First-principles data

With HSE06-D3(BJ)//r²SCAN+rVV10, we obtain for a neutral Y atom on Ga's site in clean GaN(000-1)-2×2 with Ga adatoms (1.05 nm² cell) (remark: r2SCAN+rVV10 missed its lab check) an adatom-site segregation energy from layer 6, negative if favorable of -2.64 eV, a total-energy difference E_2nd layer − E_6th layer of -2.31 eV and a layer-6-to-layer-4 segregation energy, negative values favour segregation of -0.07 eV.